Computed values

Al5 As2 P1 Sb2 [Imm2] was studied in r²SCAN, where its theoretical density equals 3.745 g/cm³, its average nearest-neighbor distance equals 2.471 Å, its cell length a equals 4.125 Å, its lattice parameter b equals 20.60 Å, its unit-cell parameter c equals 5.838 Å and its average of the 4 shortest interatomic distances from the Al site equals 2.529 Å.
Within r²SCAN, Ti4Cr4CN3 [I4mm] is found to have a theoretical density of 6.019 g/cm³, an average nearest-neighbor distance of 1.991 Å, a cell length a of 4.215 Å, a unit-cell parameter c of 14.08 Å, a N–neighbour distance averaged over the 6 closest atoms of 2.077 Å and a C–neighbour distance averaged over the 6 closest atoms of 2.080 Å.
SrCaNiGa [R3m] was studied in r²SCAN, where its theoretical density equals 3.600 g/cm³, its average nearest-neighbor distance equals 2.775 Å, its cell length a equals 4.192 Å, its unit-cell parameter c equals 23.29 Å and its average of the 3 shortest interatomic distances from the Ni site equals 2.420 Å.
Within r²SCAN, CaPbF6 [R-3] is found to have a theoretical density of 5.981 g/cm³, an average nearest-neighbor distance of 2.143 Å, a cell length a of 6.953 Å, a unit-cell parameter c of 7.187 Å and an average of the 12 shortest interatomic distances from the Ca site of 2.644 Å.
Bi1 Li3 S1 Se3 [Cm] was studied in HSE06, where its theoretical density equals 4.139 g/cm³, its average nearest-neighbor distance equals 2.465 Å, its cell length a equals 8.352 Å, its lattice parameter b equals 8.383 Å, its unit-cell parameter c equals 7.060 Å and its conventional unit cell angle β equals 125.9 deg.
the molybdenum vanadium tantalum carbide MoV$_{2}$TaC$_{4}$ [R3m] was studied in r²SCAN, where its theoretical density equals 8.980 g/cm³, its average nearest-neighbor distance equals 2.128 Å, its cell length a equals 3.042 Å, its unit-cell parameter c equals 29.55 Å and its average of the 6 shortest interatomic distances from the Mo site equals 2.177 Å.
the magnesium indium gallium oxide MgIn$_{4}$GaO$_{8}$ [R3m] was studied in r²SCAN, where its theoretical density equals 6.266 g/cm³, its average nearest-neighbor distance equals 2.077 Å, its cell length a equals 6.400 Å, its unit-cell parameter c equals 15.27 Å, its Ga–neighbour distance averaged over the 4 closest atoms equals 2.044 Å and its In–neighbour distance averaged over the 4 closest atoms equals 2.175 Å.
TiRhCuGa [F-43m] was studied in r²SCAN, where its theoretical density equals 8.549 g/cm³, its average nearest-neighbor distance equals 2.617 Å, its cell length a equals 6.043 Å and its average of the 8 shortest interatomic distances from the Ga site equals 2.617 Å.
the copper tin antimonide Cu$_{2}$SnSb [R-3m] was studied in PBEsol, where its theoretical density equals 8.013 g/cm³, its average nearest-neighbor distance equals 2.665 Å, its cell length a equals 3.962 Å, its unit-cell parameter c equals 16.81 Å and its average of the 6 shortest interatomic distances from the Cu site equals 2.683 Å.
Within r²SCAN, SrZn2P4 [I4/mmm] is found to have a theoretical density of 3.921 g/cm³, an average nearest-neighbor distance of 2.507 Å, a cell length a of 6.535 Å, a unit-cell parameter c of 6.790 Å and an average of the 4 shortest interatomic distances from the Zn site of 2.366 Å.
the barium aluminum gallium oxide BaAlGaO$_{4}$ [P1] was studied in PBEsol, where its theoretical density equals 4.647 g/cm³, its average nearest-neighbor distance equals 1.899 Å, its cell length a equals 5.245 Å, its lattice parameter b equals 5.286 Å, its unit-cell parameter c equals 8.852 Å and its Al–neighbour distance averaged over the 4 closest atoms equals 1.763 Å.
Within HSE06, the lutetium hafnium niobium oxide LuHf$_{2}$NbO$_{8}$ [I-4] is found to have a theoretical density of 9.135 g/cm³, an average nearest-neighbor distance of 1.988 Å, a cell length a of 5.113 Å, a unit-cell parameter c of 10.47 Å and an average of the 4 shortest interatomic distances from the Lu site of 2.230 Å.
the beryllium zinc sulfide BeZn$_{3}$S$_{4}$ [P-43m] (+1.6% uniaxial strain along [001]) was studied in r²SCAN, where its theoretical density equals 3.788 g/cm³, its average nearest-neighbor distance equals 2.217 Å, its shortest S–neighbor distance in the first coordination shell equals 2.150 Å, its longest center-to-vertex distance in the S coordination polyhedron equals 2.329 Å and its average Poisson strain equals -0.555 %.
Within HSE06, the magnesium zinc telluride Mg$_{4}$ZnTe$_{5}$ [R3m] is found to have a theoretical density of 4.055 g/cm³, an average nearest-neighbor distance of 2.755 Å, a cell length a of 4.519 Å, a unit-cell parameter c of 55.60 Å and an average of the 4 shortest interatomic distances from the Te site of 2.772 Å.
Sb [P4/mmm] was studied in PBEsol, where its theoretical density equals 7.050 g/cm³, its average nearest-neighbor distance equals 3.040 Å, its cell length a equals 3.071 Å, its unit-cell parameter c equals 3.040 Å and its mean first-shell distance at the Sb site equals 3.601 Å. Experiment gives Sb (grey, R-3m) a density of 6.69 g/cm³.
intermetallic V$_{2}$ZnCu [P4mm] was studied in r²SCAN, where its theoretical density equals 7.319 g/cm³, its average nearest-neighbor distance equals 2.502 Å, its cell length a equals 3.055 Å, its unit-cell parameter c equals 5.612 Å and its average of the 14 shortest interatomic distances from the Zn site equals 2.757 Å.